PtPdSi2 in P21/m, -3% biaxial strain in the (001) plane / DFT (PBEsol) / lattice parameter along the a axis: 5.378 Å / unit cell dimension b: 3.444 Å / cell length c: 6.173 Å / crystal density: 10.39 g/cm^3 / mean nearest-neighbour distance: 2.406 Å / minimum first-shell coordination distance d_min of Si: 2.396 Å
SnSi7 in R3, at 3 GPa / DFT (PBEsol) / lattice parameter along the a axis: 9.541 Å / cell length c: 5.641 Å / crystal density: 3.532 g/cm^3 / mean nearest-neighbour distance: 2.362 Å / minimum first-shell coordination distance d_min of Si: 2.319 Å / longest Si bond length in the first coordination shell: 2.786 Å
In3GaAl2N6 in P3m1, +1.5% uniaxial strain along [1-100] / DFT (PBEsol) / lattice parameter along the a axis: 3.359 Å / cell length c: 32.65 Å / crystal density: 5.807 g/cm^3 / mean nearest-neighbour distance: 1.980 Å / minimum first-shell coordination distance d_min of Ga: 1.926 Å / longest Ga bond length in the first coordination shell: 2.026 Å
PbSi7C8 in P3m1, at 16 GPa / DFT-LDA / lattice parameter along the a axis: 3.066 Å / cell length c: 20.28 Å / crystal density: 5.028 g/cm^3 / mean nearest-neighbour distance: 1.851 Å / minimum first-shell coordination distance d_min of C: 1.786 Å / longest C bond length in the first coordination shell: 1.871 Å
HfZrTi2Nb2N6 in P3m1, +1.2% biaxial strain in the (0001) plane / DFT (PBEsol) / lattice parameter along the a axis: 3.127 Å / cell length c: 30.03 Å / crystal density: 8.298 g/cm^3 / mean nearest-neighbour distance: 2.178 Å / minimum first-shell coordination distance d_min of Ti: 2.118 Å / longest Ti bond length in the first coordination shell: 2.194 Å
TaNbO5 in C2/m, at 1.5 GPa / DFT (PBEsol) / lattice parameter along the a axis: 7.653 Å / unit cell dimension b: 7.698 Å / cell length c: 6.788 Å / crystal density: 6.142 g/cm^3 / mean nearest-neighbour distance: 1.921 Å / minimum first-shell coordination distance d_min of O: 1.883 Å
Mg3MnTe4 in P-4m2, +0.75% biaxial strain in the (001) plane / DFT (PBE) / lattice parameter along the a axis: 4.595 Å / cell length c: 12.77 Å / crystal density: 3.929 g/cm^3 / mean nearest-neighbour distance: 2.787 Å / minimum first-shell coordination distance d_min of Mg: 2.816 Å / longest Mg bond length in the first coordination shell: 2.823 Å
Y2ZrO5 in C2/c, +2.25% biaxial strain in the (001) plane / DFT (PBEsol) / lattice parameter along the a axis: 11.98 Å / unit cell dimension b: 5.611 Å / cell length c: 7.566 Å / crystal density: 5.053 g/cm^3 / mean nearest-neighbour distance: 2.133 Å / minimum first-shell coordination distance d_min of Zr: 2.100 Å
wurtzite GaN in P63mc / DFT (PBE) / lattice parameter along the a axis: 3.219 Å / cell length c: 5.244 Å / crystal density: 5.909 g/cm^3 / mean nearest-neighbour distance: 1.968 Å / minimum first-shell coordination distance d_min of Ga: 1.968 Å / longest Ga bond length in the first coordination shell: 1.976 Å; vs measured: a = 3.189, c = 5.186 Å (hexagonal), density = 6.1 g/cm³ (wurtzite, 300 K)
Sb2S2Te in I4/mmm, at 1 GPa / DFT (PBE) / lattice parameter along the a axis: 4.500 Å / cell length c: 12.54 Å / crystal density: 5.690 g/cm^3 / mean nearest-neighbour distance: 2.857 Å / minimum first-shell coordination distance d_min of Te: 3.608 Å / longest Te bond length in the first coordination shell: 3.860 Å
Sc3Co13B2 in P6/mmm / DFT (PBE) / lattice parameter along the a axis: 4.824 Å / cell length c: 10.80 Å
Zn2SiGeN4 in Pc, -1% biaxial strain in the (001) plane / DFT (PBEsol) / lattice parameter along the a axis: 5.058 Å / unit cell dimension b: 5.289 Å / cell length c: 8.126 Å / crystal density: 5.603 g/cm^3 / mean nearest-neighbour distance: 1.826 Å / minimum first-shell coordination distance d_min of Zn: 2.008 Å